{"formula": "Ni3V2S6", "sg": "P-31m", "case": "double counting: fixed, kelvin: 600", "xc": "PBEsol+DMFT at 600 K with a fixed double counting, paramagnetic", "charge gap of the paramagnetic DMFT solution [eV]": 0.0, "m*/m_band (DMFT)": 1.7, "DMFT-calculated electronic heat capacity coefficient per f.u. [mJ/(mol K²)]": 36.8, "maximum persistent local magnetic moment along one axis in the paramagnetic state (DMFT) [Bohr magnetons]": 0.7, "largest instantaneous local magnetic moment along one axis from DMFT [Bohr magnetons]": 2.02}
{"formula": "Mn2Co2RhSb", "sg": "P-3m1", "case": "double counting: fixed, kelvin: 600", "xc": "PBEsol+DMFT at 600 K with a fixed double counting, paramagnetic", "charge gap of the paramagnetic DMFT solution [eV]": 0.0, "maximum persistent local magnetic moment along one axis in the paramagnetic state (DMFT) [Bohr magnetons]": 3.7, "largest instantaneous local magnetic moment along one axis from DMFT [Bohr magnetons]": 3.86}
{"formula": "Li2Cr3Ni9P7", "sg": "P-6", "case": "double counting: fixed, kelvin: 600", "xc": "PBEsol+DMFT at 600 K with a fixed double counting, paramagnetic", "charge gap of the paramagnetic DMFT solution [eV]": 0.0, "m*/m_band (DMFT)": 1.7, "DMFT-calculated electronic heat capacity coefficient per f.u. [mJ/(mol K²)]": 42.7, "maximum persistent local magnetic moment along one axis in the paramagnetic state (DMFT) [Bohr magnetons]": 0.9, "largest instantaneous local magnetic moment along one axis from DMFT [Bohr magnetons]": 2.19}
{"formula": "NiMn2TeO6", "sg": "R3", "case": "double counting: following, kelvin: 600", "xc": "PBEsol+DMFT at 600 K, paramagnetic", "charge gap of the paramagnetic DMFT solution [eV]": 2.7, "maximum persistent local magnetic moment along one axis in the paramagnetic state (DMFT) [Bohr magnetons]": 4.8, "largest instantaneous local magnetic moment along one axis from DMFT [Bohr magnetons]": 4.86}